With optB88-vdW//r²SCAN+rVV10, we obtain for the reaction Ru(EtCp)2 → Ru(EtCp)* + EtCp* (Ru(EtCp)2 = bis(ethylcyclopentadienyl)ruthenium) at a full inhibitor layer of 1-hexene (bound by BuCHCH2 → C6H11* + ½ H2; 2.7 per nm²), less one molecule per cell, on bare Cu(111) (1.48 nm² cell) (remark: not checked against measurements; the inhibitors move aside, over an unknown barrier) a reaction energy to the adsorbed products, relative to the separated reactants of 0.63 eV.
Calculations on the reaction RuCpEt(CO)2 → Ru(C5H5)(CO)2* + Et* (RuCpEt(CO)2 = dicarbonyl(cyclopentadienyl)(ethyl)ruthenium) at a full inhibitor layer of bis(dimethylamino)dimethylsilane (bound by SiMe2(NMe2)2 → SiC4H12N* + C2H6N*; 1.1 per nm²), less one molecule per cell, on bare TiN(100) surface (cell footprint 1.78 nm², gas pressure set to 10 Pa) with transition-state theory on r²SCAN+rVV10 (remark: not checked against measurements; its electronic state is in doubt; the product can fall back, so it assumes a further step that takes 1 s; with estimated vibrations) yield a log10(r_net / s⁻¹) per site at 150 °C, competing reactions neglected of 3.6, a log10(r_net / s⁻¹) per site at 250 °C, competing reactions neglected of 2.9 and a log10(r_net / s⁻¹) per site at 350 °C, competing reactions neglected of 1.3.
Calculations on (2,4-dimethylpentadienyl)(ethylcyclopentadienyl)ruthenium adsorbed on a full inhibitor layer of ethanol (bound by EtOH → C2H5O* + ½ H2; 5.7 per nm²), less one molecule per cell, on bare Ru(0001) (1.57 nm² cell, gas at 10 Pa) with transition-state theory on optB88-vdW//r²SCAN+rVV10 (remark: not checked against measurements; with estimated vibrations) yield a lg θeq for molecular adsorption at 250 °C, with no reactions considered of -8.3.
With transition-state theory on rev-vdW-DF2//r²SCAN+rVV10, we obtain for MoCl5 adsorbed on a full inhibitor layer of butanethiol (bound by BuSH → C4H9S* + H*; 4.4 per nm²), less one molecule per cell, on bare NiSi(010), in the setting Pnma, whose b is the shortest axis (1.13 nm² cell, gas at 10 Pa) (remark: not checked against measurements; the reference layer relaxed to a lower form; the slab has a lower form; with estimated vibrations) a lg θeq for molecular adsorption at 400 °C, with no reactions considered of -2.8.
Calculations on the reaction Ge-H* + GeCl4 → Ge-Cl* + GeHCl3 on Si0.5Ge0.5(100)-(2×1), with one H on each dimer atom (1.22 nm² cell) with optB88-vdW//r²SCAN+rVV10 (remark: r2SCAN+rVV10 missed its lab check on barriers; a lower path may exist; one random arrangement of the alloy) yield an activation barrier from the adsorbed state of 0.95 eV and a ΔE‡ relative to the separated reactants of 0.49 eV.
With transition-state theory on optB88-vdW//r²SCAN+rVV10, we obtain for the reaction [C6H6N]* + InMe3 → Me* + [C6H6N]InMe2 (InMe3 = trimethylindium) at a full inhibitor layer of aniline (bound by aniline + OH* → C6H6N* + H2O; 4.2 per nm²), less one molecule per cell, on OH-terminated amorphous HfO2 (6.7 OH nm⁻²) (cell footprint 1.19 nm², gas pressure set to 10 Pa) (remark: not checked against measurements; from a constrained structure, not a true saddle; one patch of a glass that a learned potential made; the products lie above the transition state; with estimated vibrations) a log10(r_net / s⁻¹) per site at 150 °C, competing reactions neglected of -8.2, a log10(r_net / s⁻¹) per site at 250 °C, competing reactions neglected of -5.7 and a log10(r_net / s⁻¹) per site at 350 °C, competing reactions neglected of -4.4.
Calculations on the reaction WF6 → WF5* + F* at a full inhibitor layer of acetic acid (bound by AcOH → C2H3O2* + ½ H2; 7.4 per nm²), less one molecule per cell, on pristine W(110) (1.48 nm² surface unit cell) with rev-vdW-DF2//r²SCAN+rVV10 (remark: not checked against measurements; from a constrained structure, not a true saddle; the inhibitors move aside, over an unknown barrier) yield a ΔE‡ relative to the separated reactants of 1.47 eV and a change in transition-state energy due to the inhibitor (inhibited − uninhibited, most favorable site on each) of 3.05 eV.
Calculations on the reaction Ru(acac)3 → C15H20O6Ru* + H* (by C-H scission; Ru(acac)3 = tris(acetylacetonato)ruthenium) on pristine Co(0001) (cell footprint 1.47 nm², gas pressure set to 10 Pa) with transition-state theory on rev-vdW-DF2//r²SCAN+rVV10 (remark: this method missed its lab check on sticking probabilities; a higher saddle may lie on the way; with estimated vibrations) yield a log10(k_rev/s⁻¹) at 250 °C of 7.1 and a log10 of the probability of reaction per gas-surface collision at 250 °C of 0.0.
With optB88-vdW//r²SCAN+rVV10, we obtain for H2 adsorbed on β-Si3N4(0001) with 6.0 OH and 6.0 NH per nm², carrying the product of O-H* + Mo(PhEt)2 → O-Mo(PhEt)(PhEt·H)* (1.50 nm² surface unit cell) (remark: not checked against measurements; the reference surface relaxed to a lower form; the slab has a lower form) a molecular adsorption energy, E(surface + molecule) − E(surface) − E(molecule) of -0.10 eV.
Calculations on the reaction MoOCl4 → MoOCl4* (with its Mo=O added across a bond of the surface's Si, which opens) on amorphous SiO2 with 4.1 F per nm² (1.45 nm² cell) with optB88-vdW//r²SCAN+rVV10 (remark: not checked against measurements; one patch of a glass that a learned potential made; the slab has a lower form) yield a reaction energy to the adsorbed products, relative to the separated reactants of -0.17 eV.
Calculations on H2 adsorbed on a full inhibitor layer of butylphosphonic acid (bound by BuPO3H2 + OH* → PC4H10O3* + H2O; 3.4 per nm²) on a-MoO3 surface (4.1 OH nm⁻²) representing the native oxide of molybdenum (cell footprint 1.46 nm², gas pressure set to 10 Pa) with transition-state theory on optB88-vdW//r²SCAN+rVV10 (remark: r2SCAN+rVV10 missed its lab check on layers' densities and losses; one patch of a glass that a learned potential made; the reference surface relaxed to a lower form) yield a lg θeq for molecular adsorption at 250 °C, with no reactions considered of -7.3.
With rev-vdW-DF2//r²SCAN+rVV10, we obtain for the reaction RuH(PhEt)* + H2 → RuH2(PhEt·H)* on Si(100)-(2×1), with one H on each dimer atom, carrying the product of Ru(PhEt)(Et-chd) → Ru(PhEt)* + Et-chd (1.18 nm² surface unit cell) (remark: not checked against measurements; the path runs on past a lower product; the precursor's own reaction is doubtful) a reaction energy to the adsorbed products, relative to the separated reactants of 1.09 eV.
Calculations on tricarbonyl(trimethylenemethane)ruthenium adsorbed on a full inhibitor layer of butylphosphonic acid (bound by BuPO3H2 + OH* → PC4H10O3* + H2O; 3.8 per nm²), less one molecule per cell, on disordered RuO2 adlayer on Ru(0001) with surface OH coverage of 3.8 per nm² (model of native RuOx on Ru) (cell footprint 1.57 nm², gas pressure set to 10 Pa) with transition-state theory on rev-vdW-DF2//r²SCAN+rVV10 (remark: not checked against measurements; its electronic state is in doubt; one patch of a glass that a learned potential made; the reference layer relaxed to a lower form; with estimated vibrations) yield a lg θeq for molecular adsorption at 250 °C, with no reactions considered of -9.6.
With r²SCAN+rVV10, we obtain for the reaction Mo(cht)(CO)3 → Mo(cht)(CO)2* + CO (Mo(cht)(CO)3 = tricarbonyl(cycloheptatriene)molybdenum) on a-WO3 surface (4.1 OH nm⁻²) representing the native oxide of tungsten (1.46 nm² surface unit cell) (remark: a structure isn't fully relaxed; one patch of a glass that a learned potential made) a Bader net atomic charge of the reacting O at the saddle point of -1.21 e, a Bader net atomic charge of the reacting Mo at the saddle point of 1.43 e and a Bader net atomic charge of the reacting C at the saddle point of 1.10 e.